DFT results

According to rev-vdW-DF2, HCO on Ir(111) has a minimum adsorbate–surface C–Ir distance of 1.95 Å, a minimum adsorbate–surface O–Ir distance of 2.15 Å, a carbon–hydrogen bond length in the adsorbate of 1.11 Å and a carbon–oxygen bond length in the adsorbate of 1.26 Å.
At the rev-vdW-DF2 level, Ir(acac)3 adsorbed on Al/Ir-terminated IrAl(110) (acac: acetylacetonate) shows a minimum adsorbate–surface C–Ir distance of 2.16 Å, a minimum adsorbate–surface O–Al distance of 1.86 Å, a largest C-C bond length inside the adsorbate of 1.53 Å, a maximum Ir-O bond length within the adsorbate of 2.07 Å and a maximum C-O bond length within the adsorbate of 1.47 Å.
According to rev-vdW-DF2, Ir(acac)3 adsorbed on Si-terminated IrSi(011) (axes b < a < c) (acac: acetylacetonate) has a minimum adsorbate–surface C–Ir distance of 2.17 Å, a minimum adsorbate–surface O–Si distance of 1.76 Å, a minimum adsorbate–surface C–Si distance of 1.99 Å, a largest C-C bond length inside the adsorbate of 1.53 Å, a maximum Ir-O bond length within the adsorbate of 2.06 Å and a maximum C-O bond length within the adsorbate of 1.50 Å.